Computed values

Crystal	Case	Theory	Remark	Quadrupole coupling C_Q of ¹⁷O [MHz]
underdense amorphous InGaZnO<sub>4</sub> of density 5.53 g/cm³	O atom (bonded to 1 Ga and 2 Zn; 2.51 Å from the defect) at interstitial H (charge -1; as H on metal; nearest metals Zn at 1.8 Å, In at 1.9 Å, Zn at 2.5 Å, Ga at 2.8 Å and In at 3.1 Å)	LAK on r2SCAN geometries	such values missed their lab check; a learned potential made the glass; usually not the lowest form at this charge	4.79